Calculated properties

YNiAlSi [#63], spin-orbit: if heavy | phonons alone in r²SCAN, at 300 K | phonon-limited resistivity at 300 K 18.83 μΩ cm | mean free path of electrons at 300 K in r2SCAN, with any correction for spin-orbit coupling 7.3 nm
MnBeB3 [#11], spin-orbit: if heavy | phonons alone in r²SCAN, at 300 K | phonon-limited resistivity at 300 K 41.57 μΩ cm | mean free path of electrons at 300 K in r2SCAN, with any correction for spin-orbit coupling 11.4 nm
V2MoC3 [#187], spin-orbit: if heavy | phonons alone in r²SCAN, at 300 K | phonon-limited resistivity at 300 K 41.30 μΩ cm | mean free path of electrons at 300 K in r2SCAN, with any correction for spin-orbit coupling 3.4 nm
Lu3As2Se [#139], spin-orbit: if heavy | the Boltzmann equation for a metal (on r²SCAN's electron-phonon coupling, with PBEsol's spin-orbit correction) | phonon-limited resistivity at 300 K 17.07 μΩ cm | phonon-limited resistivity at 300 K along the best direction in r2SCAN, with any correction for spin-orbit coupling 16.89 μΩ cm | ratio of the highest to the lowest resistivity by direction in r2SCAN, with any correction for spin-orbit coupling 1.03 | mean free path of electrons at 300 K in r2SCAN, with any correction for spin-orbit coupling 13.0 nm | Drude lifetime of the electrons at 300 K in r2SCAN, with any correction for spin-orbit coupling 14.1 fs | resistivity at 300 K of a square wire 8 nm wide in r2SCAN, with any correction for spin-orbit coupling 34.6 μΩ cm
Y4AlS3 [#221], spin-orbit: if heavy | phonons alone in r²SCAN, at 300 K | phonon-limited resistivity at 300 K 21.14 μΩ cm | mean free path of electrons at 300 K in r2SCAN, with any correction for spin-orbit coupling 16.7 nm
LiTiB4 [P6/mmm], spin-orbit: if heavy | phonons alone in r²SCAN, at 300 K | phonon-limited resistivity at 300 K 13.69 μΩ cm | mean free path of electrons at 300 K in r2SCAN, with any correction for spin-orbit coupling 11.9 nm
TaMo2 [I4/mmm], spin-orbit: if heavy | the Boltzmann equation for a metal (on r²SCAN's electron-phonon coupling, with PBEsol's spin-orbit correction) | phonon-limited resistivity at 300 K 4.45 μΩ cm | phonon-limited resistivity at 300 K along the best direction in r2SCAN, with any correction for spin-orbit coupling 4.06 μΩ cm | ratio of the highest to the lowest resistivity by direction in r2SCAN, with any correction for spin-orbit coupling 1.35 | mean free path of electrons at 300 K in r2SCAN, with any correction for spin-orbit coupling 22.7 nm | Drude lifetime of the electrons at 300 K in r2SCAN, with any correction for spin-orbit coupling 24.2 fs | resistivity at 300 K of a square wire 8 nm wide in r2SCAN, with any correction for spin-orbit coupling 16.7 μΩ cm
ZrBeC [#194], spin-orbit: if heavy | phonons alone in r²SCAN, at 300 K | phonon-limited resistivity at 300 K 7.32 μΩ cm | mean free path of electrons at 300 K in r2SCAN, with any correction for spin-orbit coupling 31.6 nm
Ti5VGe12 [#22], spin-orbit: if heavy | phonons alone in r²SCAN, at 300 K | phonon-limited resistivity at 300 K 17.86 μΩ cm | mean free path of electrons at 300 K in r2SCAN, with any correction for spin-orbit coupling 11.7 nm
Nb2SiC [P63/mmc], spin-orbit: if heavy | phonons alone in r²SCAN, at 300 K | phonon-limited resistivity at 300 K 18.67 μΩ cm | mean free path of electrons at 300 K in r2SCAN, with any correction for spin-orbit coupling 9.1 nm
Hf4CN3 [#221], spin-orbit: if heavy | the Boltzmann equation for a metal (on r²SCAN's electron-phonon coupling, with PBEsol's spin-orbit correction) | phonon-limited resistivity at 300 K 14.85 μΩ cm | phonon-limited resistivity at 300 K along the best direction in r2SCAN, with any correction for spin-orbit coupling 14.85 μΩ cm | ratio of the highest to the lowest resistivity by direction in r2SCAN, with any correction for spin-orbit coupling 1.00 | mean free path of electrons at 300 K in r2SCAN, with any correction for spin-orbit coupling 6.2 nm | Drude lifetime of the electrons at 300 K in r2SCAN, with any correction for spin-orbit coupling 5.9 fs | resistivity at 300 K of a square wire 8 nm wide in r2SCAN, with any correction for spin-orbit coupling 23.1 μΩ cm
CaMn2Si2 [#139] | phonons alone in PBEsol, with the spins held in order, at 300 K (remark: relaxed again to a volume 10% smaller than its try's) | phonon-limited resistivity at 300 K 178.38 μΩ cm | phonon-limited mean free path of electrons at 300 K 1.6 nm
Sc2B3O [#166], spin-orbit: if heavy | phonons alone in r²SCAN, at 300 K | phonon-limited resistivity at 300 K 26.17 μΩ cm | mean free path of electrons at 300 K in r2SCAN, with any correction for spin-orbit coupling 9.3 nm
Gd2Fe3Ni7 [Cmmm] | phonons alone in PBEsol, with the spins held in order, at 300 K | phonon-limited resistivity at 300 K 18.26 μΩ cm | phonon-limited mean free path of electrons at 300 K 13.3 nm
Ti2CdN [#194], spin-orbit: if heavy | phonons alone in r²SCAN, at 300 K | phonon-limited resistivity at 300 K 22.18 μΩ cm | mean free path of electrons at 300 K in r2SCAN, with any correction for spin-orbit coupling 7.4 nm
epsilon-tantalum nitride [#189], spin-orbit: if heavy | the Boltzmann equation for a metal (on r²SCAN's electron-phonon coupling, with PBEsol's spin-orbit correction) | phonon-limited resistivity at 300 K 12.14 μΩ cm | phonon-limited resistivity at 300 K along the best direction in r2SCAN, with any correction for spin-orbit coupling 12.05 μΩ cm | ratio of the highest to the lowest resistivity by direction in r2SCAN, with any correction for spin-orbit coupling 1.03 | mean free path of electrons at 300 K in r2SCAN, with any correction for spin-orbit coupling 32.1 nm | Drude lifetime of the electrons at 300 K in r2SCAN, with any correction for spin-orbit coupling 39.4 fs | resistivity at 300 K of a square wire 8 nm wide in r2SCAN, with any correction for spin-orbit coupling 31.3 μΩ cm [experiment: resistivity 128 μΩ cm (ε)]
ScTiTaMoC4 [#186], spin-orbit: if heavy | the Boltzmann equation for a metal (on r²SCAN's electron-phonon coupling, with PBEsol's spin-orbit correction) | phonon-limited resistivity at 300 K 50.49 μΩ cm | phonon-limited resistivity at 300 K along the best direction in r2SCAN, with any correction for spin-orbit coupling 40.07 μΩ cm | ratio of the highest to the lowest resistivity by direction in r2SCAN, with any correction for spin-orbit coupling 2.63 | mean free path of electrons at 300 K in r2SCAN, with any correction for spin-orbit coupling 17.9 nm | Drude lifetime of the electrons at 300 K in r2SCAN, with any correction for spin-orbit coupling 35.1 fs | resistivity at 300 K of a square wire 8 nm wide in r2SCAN, with any correction for spin-orbit coupling 107.2 μΩ cm
Zr4Mo3Tc5 [P-6m2], spin-orbit: if heavy | phonons alone in r²SCAN, at 300 K | phonon-limited resistivity at 300 K 206.45 μΩ cm | mean free path of electrons at 300 K 1.0 nm
Th2Bi3Te [#99], spin-orbit: if heavy | the Boltzmann equation for a metal (on r²SCAN's electron-phonon coupling, with PBEsol's spin-orbit correction) | phonon-limited resistivity at 300 K 22.37 μΩ cm | phonon-limited resistivity at 300 K along the best direction in r2SCAN, with any correction for spin-orbit coupling 15.02 μΩ cm | ratio of the highest to the lowest resistivity by direction in r2SCAN, with any correction for spin-orbit coupling 71.20 | mean free path of electrons at 300 K in r2SCAN, with any correction for spin-orbit coupling 11.7 nm | Drude lifetime of the electrons at 300 K in r2SCAN, with any correction for spin-orbit coupling 13.5 fs | resistivity at 300 K of a square wire 8 nm wide in r2SCAN, with any correction for spin-orbit coupling 39.2 μΩ cm
CaCu2Si2 [#139], spin-orbit: if heavy | phonons alone in r²SCAN, at 300 K | phonon-limited resistivity at 300 K 8.52 μΩ cm | mean free path of electrons at 300 K in r2SCAN, with any correction for spin-orbit coupling 14.9 nm
YBeSi [#109], spin-orbit: if heavy | phonons alone in r²SCAN, at 300 K | phonon-limited resistivity at 300 K 18.84 μΩ cm | mean free path of electrons at 300 K in r2SCAN, with any correction for spin-orbit coupling 8.6 nm
MnFeCo4GaSi [#123] | phonons alone in PBEsol, with the spins held in order, at 300 K | phonon-limited resistivity at 300 K 10.94 μΩ cm | phonon-limited mean free path of electrons at 300 K 16.5 nm
Sc5As4Se [#87], spin-orbit: if heavy | phonons alone in r²SCAN, at 300 K | phonon-limited resistivity at 300 K 16.79 μΩ cm | mean free path of electrons at 300 K in r2SCAN, with any correction for spin-orbit coupling 16.5 nm
Sc7B8O3 [P-3m1], spin-orbit: if heavy | phonons alone in r²SCAN, at 300 K | phonon-limited resistivity at 300 K 23.50 μΩ cm | mean free path of electrons at 300 K in r2SCAN, with any correction for spin-orbit coupling 10.2 nm